{"compound": "Sn2TiO4", "space_group": "#164", "method": "PBEsol", "remark": "doubtful", "mean electron effective mass [electron masses]": 0.83}
{"compound": "MgCd2SbClI2", "space_group": "Pm", "method": "EV93", "mean electron effective mass [electron masses]": 0.26}
{"compound": "RbLiMoO4", "space_group": "I-4", "method": "AM05", "mean electron effective mass [electron masses]": 2.22}
{"compound": "NaCdSb", "space_group": "#194", "method": "MGGAC", "mean electron effective mass [electron masses]": 0.11}